Computed values

- bare Pt(111) surface, reaction Ru(acac)2(CO)2 → Ru(acac)(CO)2* + acac* (Ru(acac)2(CO)2 = bis(acetylacetonato)dicarbonylruthenium), 1.67 nm² cell: RPBE//r2SCAN+rVV10 (remark: r2SCAN+rVV10 missed its lab check on barriers; a higher saddle may lie on the way; its electronic state is in doubt; the adsorbed molecule has a nearly broken bond; the saddle may be that of another motion) activation barrier relative to the adsorbed state 0.91 eV
- bare W(110), bis(cyclopentadienyl)dihydridomolybdenum adsorbed on a full inhibitor layer of aniline (bound by aniline → C6H6N* + ½ H2; 2.7 per nm²), less one molecule per cell,, 1.48 nm² cell: r2SCAN+rVV10 (remark: not checked against measurements) molecular adsorption energy, E(surface + molecule) − E(surface) − E(molecule) -1.76 eV
- amorphous Si3N4 with 4.3 NH2 and 4.3 NH per nm², reaction [C6H12BO2]* + Ru(tmm)(CO)3 → [C6H12BO2]Ru(tmm)(CO)2* + CO (Ru(tmm)(CO)3 = tricarbonyl(trimethylenemethane)ruthenium) at a full inhibitor layer of pinacolborane (bound by HBpin + H* → BC6H12O2* + H2; 1.7 per nm²), less one molecule per cell,, 1.16 nm² cell, gas at 10 Pa: transition-state theory on ωB97M-V//r2SCAN+rVV10 (remark: not checked against measurements; its edge-sharing tetrahedra may be unusually reactive; one patch of a glass that a learned potential made; the slab has a lower form; with estimated vibrations) log10 of the surface reaction rate constant relative to the adsorbed state, k in s⁻¹, T = 250 °C -4.4
- methylated amorphous SiO2 with 2.8 Si-CH3/nm² and 1.4 OH/nm² (model of SiOCH), reaction O-H* + Mn(EtCp)2 → O-Mn(EtCp)* + EtCpH (Mn(EtCp)2 = bis(ethylcyclopentadienyl)manganese), 1.45 nm² cell: optB88-vdW//r2SCAN+rVV10 (remark: r2SCAN+rVV10 missed its lab check on barriers; includes a change of spin, on which the methods differ by about 1 eV; one patch of a glass that a learned potential made; the slab may have a lower form) activation barrier relative to the adsorbed state 1.28 eV
- bare Ru(0001) surface, RuO4 adsorbed on a full inhibitor layer of 1-octanethiol (bound by OctSH → C8H17S* + ½ H2; 5.7 per nm²), 1.57 nm² cell: transition-state theory on rev-vdW-DF2//r2SCAN+rVV10 (remark: not checked against measurements; it binds more strongly between the inhibitors; the adsorbed precursor is ionized, so this holds only at about one per cell; with estimated vibrations) Ea(molecular desorption, 250 °C) in the Arrhenius rate law 0.51 eV, base-10 logarithm of the rate constant for desorption of the intact molecule in s⁻¹ at 150 °C 9.3, base-10 logarithm of the rate constant for desorption of the intact molecule in s⁻¹ at 250 °C 10.5, base-10 logarithm of the rate constant for desorption of the intact molecule in s⁻¹ at 350 °C 11.2
- amorphous WO3 with 4.1 × 10¹⁴ OH/cm² (model of W native oxide), reaction O-[C5H13O2Si]* + MoCl5 → O-MoCl4* + [C5H13O2Si]Cl at a full inhibitor layer of trimethoxy(propyl)silane (bound by Si(nPr)(OMe)3 + H* → SiC5H13O2* + CH4O; 2.0 per nm²), less one molecule per cell,, 1.46 nm² cell, gas at 10 Pa: transition-state theory on HSE06-D3(BJ)//r2SCAN+rVV10 (remark: not checked against measurements; an unconfirmed saddle; one patch of a glass that a learned potential made; the separated products may be too high; with estimated vibrations) log10(net TOF / s⁻¹) at 250 °C, without competing reactions -3.6, log10(net TOF / s⁻¹) at 400 °C, without competing reactions -2.9, log10(net TOF / s⁻¹) at 550 °C, without competing reactions -2.4
- amorphous HfO2 surface bearing 6.7 OH groups per nm², reaction O-[C3H9Si]* + HfI4 → O-HfI3* + [C3H9Si]I at a full inhibitor layer of (dimethylamino)trimethylsilane (bound by SiMe3(NMe2) + H* → SiC3H9* + C2H7N; 2.5 per nm²), 1.19 nm² cell, gas at 10 Pa: transition-state theory on optB88-vdW//r2SCAN+rVV10 (remark: not checked against measurements; one patch of a glass that a learned potential made; with estimated vibrations) log10 of the surface reaction rate constant relative to the adsorbed state, k in s⁻¹, T = 250 °C -5.7
- amorphous MoO3 surface bearing 4.1 OH groups per square nanometer, a model of the native oxide on Mo metal, reaction Ru(cymene)(chd) → Ru(cymene)* + chd (Ru(cymene)(chd) = (1,3-cyclohexadiene)(p-cymene)ruthenium), 1.46 nm² cell: HSE06-D3(BJ)//r2SCAN+rVV10 (remark: r2SCAN+rVV10 missed its lab check on barriers; a lower path may exist; from a constrained structure, not a true saddle; its electronic state is in doubt; one patch of a glass that a learned potential made) activation barrier relative to the adsorbed state 1.90 eV, energy of the transition state with respect to the separated reactants 0.10 eV
- bare Cu(100) surface, reaction [C4H9S]* + Hf(NMe2)4 → NMe2* + [C4H9S]Hf(NMe2)3* (Hf(NMe2)4 = tetrakis(dimethylamido)hafnium) at a full inhibitor layer of butanethiol (bound by BuSH → C4H9S* + ½ H2; 5.9 per nm²), 1.01 nm² cell: r2SCAN+rVV10 (remark: not checked against measurements; a higher saddle may lie on the way; a surface atom is drawn up, over an unknown barrier; an inhibitor lifts off the surface, over an unknown barrier; from a constrained structure, not a true saddle; includes a rearrangement of the surface; the top may be a constrained point on the way into the layer) energy of the transition state with respect to the separated reactants 2.21 eV
- bare TiN(100), Mo(CO)6 adsorbed on a full inhibitor layer of 3-hexyne (bound by hexyne → C6H9* + ½ H2; 2.8 per nm²), less one molecule per cell,, 1.78 nm² cell: transition-state theory on optB88-vdW//r2SCAN+rVV10 (remark: not checked against measurements; with estimated vibrations) Ea(molecular desorption, 250 °C) in the Arrhenius rate law 0.84 eV, base-10 logarithm of the rate constant for desorption of the intact molecule in s⁻¹ at 150 °C 8.8, base-10 logarithm of the rate constant for desorption of the intact molecule in s⁻¹ at 250 °C 10.8, base-10 logarithm of the rate constant for desorption of the intact molecule in s⁻¹ at 350 °C 12.1
- Si0.5Ge0.5(100)-(2×1):H (1 H per dimer atom), reaction MoOCl4 → MoOCl3* + Cl* (opening one of the surface's Si-Ge bonds), 1.22 nm² cell, gas at 10 Pa: transition-state theory on rev-vdW-DF2//r2SCAN+rVV10 (remark: this method missed its lab check on sticking probabilities; a lower path may exist; a spin crossing wasn't calculated; a structure isn't fully relaxed; an electron probably moves on adsorption; its electronic state is in doubt; one random arrangement of the alloy; other bonds change too; with estimated vibrations) log10 of the surface reaction rate constant relative to the adsorbed state, k in s⁻¹, T = 250 °C 3.3
- bare β-Mo2N(001), MoO2Cl2 adsorbed, 1.44 nm² cell: transition-state theory on rev-vdW-DF2//r2SCAN+rVV10 (remark: not checked against measurements; its electronic state is in doubt; r2SCAN+rVV10's magnetism here may be an artefact; the slab has a lower form) Ea(molecular desorption, 250 °C) in the Arrhenius rate law 5.05 eV, base-10 logarithm of the rate constant for desorption of the intact molecule in s⁻¹ at 150 °C -40.8, base-10 logarithm of the rate constant for desorption of the intact molecule in s⁻¹ at 250 °C -29.3, base-10 logarithm of the rate constant for desorption of the intact molecule in s⁻¹ at 350 °C -21.5, base-10 logarithm of the rate constant for desorption of the intact molecule in s⁻¹ at 450 °C -15.9
- bare Ru(0001) vs. a-Ta2O5 (4.7 OH/nm²), initial uptake of tris(acetylacetonato)ruthenium with no inhibitor, precursor at 10 Pa: transition-state theory on rev-vdW-DF2//r2SCAN+rVV10 (no better than guessing on published processes) (remark: this method missed its lab check on sticking probabilities; first steps on ideal surfaces, not a film's selectivity; one patch of a glass that a learned potential made; the slab has a lower form; this approach missed its lab check on selectivity; uptake on Ru(0001) may be too high) log10(R_Ru(0001)/R_Ta2O5) for uptake at 250 °C 8.5, log10(R_Ru(0001)/R_Ta2O5) for uptake at 350 °C 8.5
- Mo(cht)(CO)2*-decorated amorphous Ta2O5 (4.7 OH per nm²), made by Mo(cht)(CO)3 → Mo(cht)(CO)2* + CO, reaction Mo(cht)(CO)2* + H2 → MoH(CO)2(cht·H)* (with further changes of bonds), 1.27 nm² cell: r2SCAN+rVV10 (remark: not checked against measurements; a higher saddle may lie on the way; one patch of a glass that a learned potential made; other bonds change too; the slab has a lower form) activation barrier relative to the adsorbed state 1.63 eV, energy of the transition state with respect to the separated reactants 1.48 eV
- bare Co(0001), reaction C2H5O* → C2H5* + O* at a full inhibitor layer of ethanol (bound by EtOH → C2H5O* + ½ H2; 5.4 per nm²), 1.47 nm² cell: transition-state theory on rev-vdW-DF2//r2SCAN+rVV10 (remark: r2SCAN+rVV10 missed its lab check on layers' densities and losses; with estimated vibrations) base-10 logarithm of the forward rate constant in s⁻¹ at 250 °C 1.3
- hydroxylated h-La2O3(0001) with 10.0 OH nm⁻², reaction Ru(tmm)(CO)3 → Ru(tmm)(CO)2* + CO (Ru(tmm)(CO)3 = tricarbonyl(trimethylenemethane)ruthenium) at a full inhibitor layer of butanethiol (bound by BuSH + OH* → C4H9S* + H2O; 5.8 per nm²), less one molecule per cell,, 1.20 nm² cell: optB88-vdW//r2SCAN+rVV10 (remark: not checked against measurements; from a constrained structure, not a true saddle; the slab has a lower form; the surface has many forms, and lower ones may exist) energy of the transition state with respect to the separated reactants 3.04 eV, activation barrier relative to the adsorbed state 3.90 eV, transition-state destabilization by the inhibitor (positive if raised), inhibited minus uninhibited surface at their respective best sites 2.39 eV